Calculated properties

Q: What does r2SCAN, harmonic give for tetragonal ZnAcAsO (space group P4/nmm, no. 129)?
A: The lowest optical phonon frequency ω$_{opt}$(Γ) in r2SCAN (< 0 if imaginary) is 57 1/cm, the max. phonon frequency at q = 0 (r2SCAN, without NAC) is 423 1/cm, the lowest wavenumber of the cell-doubling phonons calculated with r2SCAN (negative if imaginary) is 29 1/cm, the r2SCAN imaginary soft-mode frequency (most negative value, 0 if none) is 0 1/cm, the r²SCAN maximum phonon frequency ω$_{max}$ is 519 1/cm and the average phonon frequency ⟨ω⟩ calculated with r2SCAN is 184 1/cm.